Q: What does r2SCAN+rVV10 give for Ta(NtBu)(NEtMe)3 adsorbed on hydroxylated α-Al2O3(0001), with 15.3 bridging OH per nm² (coverage 0.73 × 10¹⁴ cm⁻², molecular state)?
A: The adsorption-induced deformation energy of the surface is 0.03 eV, the ΔE_def of the adsorbate is 0.12 eV, the interaction energy (E_int) of the distorted fragments, adsorbate and surface is -1.26 eV and the nonlocal vdW term of the adsorption energy is -0.81 eV.

Q: What does HSE06-D3(BJ)//r2SCAN+rVV10 give for benzaldehyde adsorbed on methylated a-SiO2 representing SiOCH, with surface densities of 2.8 nm⁻² for Si-CH3 and 1.4 nm⁻² for OH (1.45 nm² periodic slab model) (remark: not checked against measurements; a lower, reacted state exists; one patch of a glass that a learned potential made; the slab may have a lower form)?
A: The adsorption energy of the intact molecule, negative when bound is -0.92 eV.

Task: estimate the r2SCAN+rVV10 result for the etch step *NH + HBr(g) → Br (on 1 Al) + *NH-H (HBr splitting its H-Br bond; once the site has reacted with 1 HBr) on clean AlN(10-10) surface (lateral cell size: 0.93 nm²) (remark: charges from the smooth valence density).
Answer: summed Bader partial charge of the atoms supplied by the gas (transition state) -0.12 e and net Bader charge on the atoms originating from the gas, with the products adsorbed -0.33 e

Task: estimate the r2SCAN result for substitutional Nb on the Al site (Nb_{Al}) in nickel monoaluminide (NiAl) (space group Pm-3m).
Answer: relaxation volume in a 216-site supercell 7.4 Å3, nearest defect atom–Ni distance 2.51 Å and Bader charge of the Nb defect atom 1.10 e

Q: What does r2SCAN give for hafnium oxide (HfO2) (space group P21/c) (baddeleyite polymorph, lattice parameters ordered a < b < c, monoclinic angle 100°)?
A: The Bader charge of O (on the site beside 4 Hf and 2 O) is -1.36 e, the Bader charge of O (on the site beside 3 Hf) is -1.30 e and the Bader charge of Hf (on the site beside 7 O) is 2.66 e.

Q: What does r2SCAN+rVV10 give for a top Ti atom (originally bonded to 4 O and 2 F) carrying 4 acac (the surface has 4 F fewer) on fluorinated anatase TiO2(101), with 10.3 F per nm² (1.16 nm² cell) (remark: crowded by its periodic images)?
A: The QTAIM charge of the Ti atom is 2.38 e, the total ligand charge from Bader analysis is -2.10 e, the outward displacement of the Ti atom is 2.66 Å, the bond length from the Ti atom to its nearest bonded surface atom is 1.90 Å and the number of bonds still linking the Ti atom to the surface is 1.

Q: What does r2SCAN+rVV10 give for the band of the skeletal bend at N bonded to two C and two Ru (mixed with the rock of CH3 bonded to N; symmetric Ru-N stretch of N bonded to two C and two Ru; the highest in wavenumber of 3 such; one mode per cell) at the reacting site before the step NMe2* + H* → HNMe2 (earlier: HNMe2 dissociates at a bond to H) on bare Ru(0001) (1.0 nm² cell) (remark: not checked against measurements)?
A: The per-cell infrared absorption intensity for light polarized normal to the surface is 0.3 km/mol.

Task: estimate the r2SCAN result for Ga-substituted wurtzite Al0.67Sc0.33N (33.3% cation-site substitution) (σ = 0, single SQS configuration, Sc16Al16Ga16N48).
Answer: lattice parameter a 3.282 Å and cell parameter c 5.120 Å

Task: estimate the HSE06-D3(BJ) on r2SCAN+rVV10 geometries result for one H2O molecule on free-standing monolayer h-BN with a six-atom hole (one ring) whose 6 rim atoms each carry one H (remark: r2SCAN+rVV10 missed its lab check on the few such cases measured).
Answer: Ead at the equilibrium physisorption distance (negative means bound) -0.148 eV

Task: estimate the transition-state theory with Eckart tunneling on PBE0-D3(BJ)//ωB97X-D3(BJ) result for the gas-phase reaction HfCpCl3 + cyclo[OSiH2OSiH2OSiH2OSiH2] → Hf(OSiH2OSiH2OSiH2OSiH2Cl)CpCl2 (second reactant: a molecular model of a siloxane ring of four Si; surface modeled: silica) (remark: not checked against measurements; part of the path wasn't followed, so the barrier may be higher).
Answer: common logarithm of the high-pressure limiting rate coefficient in cm³ molecule⁻¹ s⁻¹ at 100 °C -25.7, common logarithm of the high-pressure limiting rate coefficient in cm³ molecule⁻¹ s⁻¹ at 200 °C -23.9, common logarithm of the high-pressure limiting rate coefficient in cm³ molecule⁻¹ s⁻¹ at 300 °C -22.7 and common logarithm of the high-pressure limiting rate coefficient in cm³ molecule⁻¹ s⁻¹ at 400 °C -21.8

Task: estimate the r2SCAN result for an O atom (bonded to 2 Ga and 1 Zn; 3.28 Å from the defect) at an O vacancy holding one H (charge +1; as H on metal; the missing O was bonded to 2 In and 1 Ga; nearest metals In at 2.0 Å, In at 2.4 Å, Ga at 2.4 Å, Ga at 3.2 Å and Zn at 3.5 Å) in amorphous multicomponent oxide with In, Ga and Zn cations in a mole ratio of 3:1:2 (remark: such values missed their lab check; a learned potential made the glass).
Answer: ¹⁷O quadrupole coupling constant (C_Q) 5.57 MHz and quadrupolar asymmetry parameter ηQ 0.23

Task: estimate the HSE06 on r2SCAN geometries result for a Ga atom (bonded to 4 O; 3.16 Å from the defect) at an O vacancy holding one H (charge +1; as H on metal; the missing O was bonded to 3 In and 1 Ga; nearest metals In at 1.9 Å, In at 2.1 Å, Ga at 2.4 Å, In at 2.4 Å and Ga at 3.3 Å) in amorphous InGaZnO4 (remark: such values missed their lab check; a learned potential made the glass; includes a lasting rearrangement of the glass; the sign means little, as η is near 1).
Answer: NQCC C_Q for Ga-71 23.0 MHz

Task: estimate the r2SCAN result for an Al atom inserted into amorphous SrTiO3 (total cell charge +3, mean over cells of the lowest-energy site) (remark: this method missed its lab check; a learned potential made the glass).
Answer: nearest-neighbour distance from Al 1.78 Å

Task: estimate the TASK result for phosphorus replacing a dangling-bond silicon atom back-bonded to three carbon atoms close to the interface of SiO2 with the polar surfaces of 4H-SiC (in the 4H-SiC, 0.8 Å away from interface 1 with SiO2, Si face (0001)) (remark: one site in one model; one charge is only metastable; the same calculation in HSE06 missed its lab check).
Answer: thermodynamic transition level ε(+2/+1) relative to the 4H-SiC valence band maximum -0.25 eV

Task: estimate the r2SCAN-D4/SMD//B3LYP-D4 result for In–N bond cleavage in In(OH)F(H2O)-NHIn(OH)2(H2O) (a cluster model of InN) by HCl in aqueous solution (with 3 extra waters treated explicitly, 1 mol L⁻¹ preassembled etchant, metal first coordinates the incoming group) (remark: this method missed its lab check; the metal has fewer neighbors than in many solids, so may react far more easily than its film; the metal may hold too few waters; ωB97M-V's barriers on metals are below measured ones; forms with a further bridge, which can be much lower, were left out).
Answer: ΔG‡ at 25 °C (maximum rise in G from the reactants or any prior minimum) 68.6 kJ/mol and per-bond log10 TST rate (rate in s⁻¹) for 1 M preassociated etchant at T = 25 °C 0.8

Q: What does HSE06 give for N vacancy close to the GaN(1-100)/SiO2 interface (in the GaN, 0.6 Å away from interface 2, site bonded to 3 gallium and 1 silicon atoms) (remark: one site in one model; the defect moves or rebonds away from this site)?
A: The net spin moment of the cell at charge +1 is 0.00 μ_B and the min. Si-Ga distance across vacancy (charge state +1) is 2.97 Å.

Q: What does transition-state theory on optB88-vdW//r2SCAN+rVV10 give for the reaction Ru(EtCp)2 → C14H17Ru* + H* (by C-H scission; Ru(EtCp)2 = bis(ethylcyclopentadienyl)ruthenium) at a full inhibitor layer of trimethoxy(propyl)silane (bound by Si(nPr)(OMe)3 → SiC5H13O2* + CH2O* + ½ H2; 2.0 per nm²) on clean W(110) (10 Pa gas pressure, 1.48 nm² cell) (remark: not checked against measurements; assumes that the H is carried off; the inhibitors move aside, over an unknown barrier; with estimated vibrations)?
A: The log₁₀ of the net reaction rate per surface site (s⁻¹) at 150 °C, side reactions ignored is -2.0, the log₁₀ of the net reaction rate per surface site (s⁻¹) at 250 °C, side reactions ignored is -1.8 and the log₁₀ of the net reaction rate per surface site (s⁻¹) at 350 °C, side reactions ignored is -1.7.

Task: estimate the r2SCAN result for substitutional Ni on the Si site (Ni_{Si}) in 4H-silicon carbide (hexagonal Si site, spin moment 1 μB in charge state +1 and 2 μB in charge state 0) (remark: the carrier changes its orbital on the way; such barriers missed their lab check, and real ones can be far lower).
Answer: Marcus barrier for hole capture in charge state 0 0.01 eV

Q: What does ωB97M-V//ωB97X-D3(BJ) give for the gas-phase dissociation SnF2Cl2⁻ → SnFCl2⁻ + F (remark: not checked against measurements)?
A: The dissociation energy at 0 K is 3.03 eV.

Task: estimate the HSE06 result for substitutional Au on the Si site (Au_{Si}) in β-silicon nitride (charge 0, spin 1/2, about C1 symmetry, nucleus: Au with 4 N at 1.95 to 2.14 Å, part of the defect, 2.14 Å from the atom with the most spin) (remark: transition-metal guests' couplings missed their lab check; the ground state is unsure; the orbital term is left out, and may be large).
Answer: ¹⁹⁷Au principal hyperfine coupling constant of smallest magnitude -88.3 MHz, intermediate-magnitude principal value of the ¹⁹⁷Au hyperfine tensor -132 MHz, principal component of the ¹⁹⁷Au HFC tensor with the largest absolute value -151 MHz and core-polarization part of the isotropic ¹⁹⁷Au hyperfine coupling -44.4 MHz

Task: estimate the RPBE//rev-vdW-DF2 result for the reaction CH3OH* → CH3* + OH* on Rh(111) precovered with 1.9 acac per nm² (1.57 nm² cell, acac: acetylacetonate) (remark: not checked against measurements).
Answer: ΔE of reaction with adsorbates at infinite separation 0.19 eV

Task: estimate the scalar-relativistic LDA result for an isolated neutral Zn–Tl atom pair (lowest electronic state found, head-on collision, vs. center-of-mass energy) (remark: not checked against measurements).
Answer: minimum internuclear distance at a collision energy of 300 eV 0.913 Å, minimum internuclear distance at a collision energy of 1000 eV 0.674 Å and minimum internuclear distance at a collision energy of 3000 eV 0.4969 Å

Q: What does PBE0-D3(BJ)/SMD//B3LYP-D4 with 12 explicit outer waters give for the aqueous half-reaction [Mn(OH)4(H2O)2]⁻ + H⁺ + e⁻ ⇌ [Mn(OH)3(H2O)2]⁻ + H2O (remark: the method's mean absolute error on like measurements is 0.19 V)?
A: The standard half-cell reduction potential versus SHE is 0.54 V.

Task: estimate the ωB97M-V//ωB97X-D3(BJ) result for the gas-phase dissociative electron attachment e⁻ + TiH → Ti + H⁻ (remark: not checked against measurements; a ground state's spin is unsure).
Answer: thermochemical threshold at 0 K 1.51 eV